Calculated properties

transition-state theory with Eckart tunneling on ωB97M-V//ωB97X-D3(BJ) run on the gas-phase ligand exchange TaI5 + SiH(CH3)3 → TaHI4 + SiI(CH3)3 (remark: not checked against measurements) finished: base-10 logarithm of the limiting high-pressure rate constant k∞ in cm³ molecule⁻¹ s⁻¹ at 100 °C = -20.6, base-10 logarithm of the limiting high-pressure rate constant k∞ in cm³ molecule⁻¹ s⁻¹ at 200 °C = -19.5, base-10 logarithm of the limiting high-pressure rate constant k∞ in cm³ molecule⁻¹ s⁻¹ at 300 °C = -18.8, base-10 logarithm of the limiting high-pressure rate constant k∞ in cm³ molecule⁻¹ s⁻¹ at 400 °C = -18.2
DFT-r2SCAN run on amorphous In-Ga-Zn oxide (In:Ga:Zn = 3:2:1), Ga atom (bonded to 4 O; 3.92 Å from the defect) at interstitial H (charge -1; as a hydroxyl; nearest metals Ga at 2.3 Å, Ga at 2.6 Å, Zn at 2.6 Å, Ga at 2.7 Å and In at 2.9 Å) (remark: such values missed their lab check; a learned potential made the glass; it may ionize in a larger cell; metals trap two of the electrons, and in HSE06 such forms are almost never as stable as charge +1) finished: ⁷¹Ga quadrupole coupling C_Q (eQV_zz/h) = -20.8 MHz, asymmetry parameter of the nuclear quadrupole interaction = 0.19
LC-ωPBE-D3(BJ)/SMD//B3LYP-D4 run on aqueous-phase scission of the silicon–oxygen bond in Si(GeH3)3-OH (a molecular model for SiGe) by H3PO4, 3 further explicit waters, etchant at 1 mol/L, direct path with no adduct (remark: this method missed its lab check) finished: Gibbs free energy barrier at 25 °C (largest rise from the reactants or any preceding minimum) = 63.6 kJ mol⁻¹, log10(k_Eyring/s⁻¹) per bond at 25 °C with 1 mol/L etchant = 1.7
G0W0@ωB97X-D3(BJ)//ωB97X-D3(BJ) run on gaseous Cu(nacnac)(CO), name: carbonyl(N,N'-dimethyl-2,4-pentanediiminato)copper (remark: not checked against measurements) finished: binding energy of occupied level 13, counted from the highest, with levels of like energy grouped = 13.7 eV, binding energy of occupied level 14, counted from the highest, with levels of like energy grouped = 13.8 eV, binding energy of occupied level 15, counted from the highest, with levels of like energy grouped = 14.3 eV, binding energy of occupied level 16, counted from the highest, with levels of like energy grouped = 14.5 eV, binding energy of occupied level 17, counted from the highest, with levels of like energy grouped = 15.1 eV, binding energy of occupied level 18, counted from the highest, with levels of like energy grouped = 15.4 eV
HSE06-D3//r²SCAN+rVV10 run on SiH2(NHtBu)2 adsorbed on bare bixbyite Y2O3(111), coverage 0.52 per nm², intact (remark: not checked against measurements) finished: electronic adsorption energy ΔE_ads, exothermic negative = -2.66 eV
r²SCAN ΔSCF on r²SCAN+rVV10 geometries run on bare NiSi(010), in the setting Pnma, whose b is the shortest axis, C atom (bonded to 3 C and O) of intact adsorbed tBuOH, coverage 0.89 per nm² (remark: not checked against measurements; the thin slab distorts; the surface is metastable, as it has a lower form) finished: core-level C 1s binding-energy shift (relative to C bonded to O and 3 C in gaseous tBuOH, after adding the adsorbate-free surface's work function) = -0.07 eV, initial-state part of the C 1s shift (relative to C bonded to O and 3 C in gaseous tBuOH, after adding the adsorbate-free surface's work function) = 2.12 eV, final-state (screening) part of the C 1s shift (relative to C bonded to O and 3 C in gaseous tBuOH, after adding the adsorbate-free surface's work function) = -2.19 eV
HSE06 ΔSCF run on SiO2 on 4H-SiC(11-20), O atom (bonded to 2 Si at 1.61 Å with an angle of 164°; 2.0 Å from the defect's centre; 4.1 Å into the amorphous SiO2 from the interface) at an O vacancy (charge 0; 4.4 Å into the amorphous SiO2 from the interface) in a stack (remark: atoms' shifts narrowly missed their lab check; one small model of the interface) finished: O 1s core-electron binding energy shift (ΔCEBE), zeroed at the interior average of the amorphous SiO2 film without the defect = -0.16 eV
HSE06-D3(BJ)//r²SCAN+rVV10 run on amorphous Si2N2O with surface concentrations [NH2] = 1.7 nm⁻², [OH] = 3.4 nm⁻² and [NH] = 3.4 nm⁻², etch step (*N)(*O)2Si(NH2) + HF(g) + NH3(g) → (*N)(*O)SiF(NH2) + *OH + NH3(g) (HF breaking the Si-O back bond, with NH3 as the proton's relay), at the Si that starts bonded to O at 1.63, O at 1.64, N at 1.71 and N at 1.72 Å, whose 1.63 Å bond breaks, 1.18 nm² cell (remark: not checked against measurements; its edge-sharing tetrahedra may be unusually reactive; one patch of a glass that a learned potential made; one site of one small amorphous model; the surface is metastable, as it has a lower form) finished: E_rxn (non-interacting products minus non-interacting reactants) = -0.22 eV, reaction energy ΔEr (free reactants to adsorbed products, desorption excluded) = -1.08 eV